First-principles data

1. SnHfO3 (R-3), sheet, 2 layers: HSE06@PBE ionization potential 5.48 eV
2. ordered GeS0.5Se0.5 (No. 6), atomically thin sheet, 1 layer: GLLB-SC harmonic average of the effective mass of holes over crystal directions 0.320 m0
3. AgCuSnSe3 (Cm), (010) surface, 6.2 Å film: DFT (PBEsol) nearest-neighbor distance averaged over all atoms 2.431 Å, film thickness measured between the outermost atomic centers 4.795 Å, minimum nearest-neighbour distance 2.328 Å
4. ordered Cd0.75Hg0.25Te (No. 160), As_Te defect (site 1 of 4), 1 in 16: DFT (PBE) lattice parameter a 4.663 Å, c-axis length 45.89 Å, average distance from the impurity site to the 4 nearest atoms 2.636 Å, volume change per atom -1.552 %
5. SnGeSe4 (P2/m), sheet, 2 layers: DFT-LDA (remark: doubtful) density of states within about 0.2 eV of the Fermi energy 0.133 states/eV per atom
6. Mn2Sb (dimanganese antimonide) (No. 129), (100) surface, 3.9 Å film: DFT-LDA (remark: not the ground state) magnetization M 2.22 μ_B/atom
7. AlGa2As3 (No. 8), As_Al^0 defect, 30-atom cell: DFT (PBEsol) average nearest-neighbor outward relaxation at the defect site 0.118 Å, maximum host-atom displacement 0.142 Å
8. Al2Ga3InAs4N2 (No. 8): SevenNet-0 (machine-learned potential) cell volume per atom 19.5 A^3/atom
9. TiZrSrBaO6 (No. 47): rigid-ion Morse (force field) θ_D^el 570.6 K
10. ordered Cd0.5Zn0.5S (No. 160), (11-20) surface, 7.9 Å film: DFT (PBEsol) ionization potential 6.04 eV
11. HfSSe (C2/m): HSE06@PBE computed bandgap 1.18 eV
12. SnTa3 (No. 223), V_Sn^0 defect, 32-atom cell: DFT-LDA average nearest-neighbor outward relaxation at the defect site -0.078 Å, maximum host-atom displacement 0.087 Å
13. A15 V3Ge (No. 223), Ga_Ge defect, 1 in 8: r2SCAN+D3(BJ)-ATM density of states within about 0.4 eV of the Fermi energy 1.214 states/eV per atom
14. calcite-type zinc(II) carbonate, Zn_C^0 defect, 40-atom cell: DFT (PBEsol) total magnetization of the cell 2 μ_B, maximum site-projected spin moment 0.341 μ_B
15. Co2Au2In3Al3 (Pm): DFT-LDA (remark: doubtful: it includes the strain energy of another functional's geometry) E_f -0.24 eV per atom
16. BiSbTe3 (No. 160), atomically thin sheet, 3 layers: DFT-LDA (remark: doubtful) ionization potential 5.06 eV
17. BiAsSe2Te (No. 160), atomically thin sheet, 1 layer: DFT-LDA m_e* 0.09 m0
18. SrBaH3NO6 (No. 174): MACE-MPA-0 (machine-learned potential) cell volume per atom 12.8 A^3/atom
19. HfZr2Se6 (C2/m), sheet, 1 layer: PET-OMat-S+D3(BJ) (machine-learned potential) cleaving energy 0.44 J/m²
20. AlOs2Ta (No. 225), Ga_Al defect, 1 in 8: revTPSS (remark: doubtful: it includes the strain energy of another functional's geometry) energy of substitution 0.76 eV
21. ScGaMgO4 (R3m), (11-20) surface, 6.7 Å film: DFT (PBEsol) ionization potential 5.81 eV
22. Mo2NbZrS8 (No. 156), Sb_Mo defect (site 2 of 2), 1 in 6: vdW-DF-C09 (remark: doubtful: it includes the strain energy of another functional's geometry) energy of substitution 4.23 eV
23. LaYO3 (lanthanum yttriate) (No. 12), (001) surface, 11.4 Å film: HSE06 hybrid DFT computed direct band gap 4.774 eV
24. ZrN (P63/mmc), (10-10) surface, 5.5 Å film: DFT (PBEsol) electron work function 3.49 eV; vs experimental value: ZrN (Fm-3m): work function 3.9 eV
25. SnGe2 (No. 164), (10-11) surface, 6.9 Å film, hydrogen-capped: PBEsol+D3(BJ) ionization potential 4.53 eV
26. TaSTe (No. 119), (001) surface, 10.4 Å film: vdW-DF2 (remark: doubtful: it includes the strain energy of another functional's geometry) E_surf 0.18 J/m²
27. PbSbAsO6 (No. 149), (11-20) surface, 5.2 Å film: r2SCAN meta-GGA (remark: doubtful: it includes the strain energy of another functional's geometry) E_surf 0.73 J/m²
28. In3AlTi12N4 (No. 229): DFT (PBE) E_f -0.89 eV per atom
29. CdMg2PAs (No. 156), In_Cd defect, 1 in 6: RPBE (remark: doubtful: it includes the strain energy of another functional's geometry) energy of substitution 0.58 eV
30. W2TaSi6 (No. 12), (100) surface, 11.9 Å film: PET-OMat-S (machine-learned potential) E_surf 2.13 J/m²
31. HgZnO2 (Cmmm), (110) surface, 18.3 Å film: DFT (PBE) nearest-neighbor distance averaged over all atoms 2.044 Å, film thickness measured between the outermost atomic centers 15.92 Å, minimum nearest-neighbour distance 1.963 Å
32. Si2N2O (disilicon dinitride oxide), (010) thin film, about 8 Å thick, with As for the outermost N: r2SCAN+D3(BJ) ionization potential 5.20 eV